compound  system  method  Y-O Wiberg bond order (bond to the leaving group)  intrinsic atomic orbital charge on the central Y [e]  intrinsic atomic orbital charge on the leaving O [e]
second transition structure along the aqueous reaction pathway for F⁻-mediated Y–O scission in Y<sub>2</sub>O<sub>3</sub> modeled as an Y(OH)F(H<sub>2</sub>O)-OY(OH)<sub>2</sub>(H<sub>2</sub>O) cluster  3 further explicit waters, etchant at 1 mol/L, a path on which the metal first binds the new group; at this point: Y-O breaks and H transfer  ωB97M-V/SMD//B3LYP-D4  0.17  1.48  -0.76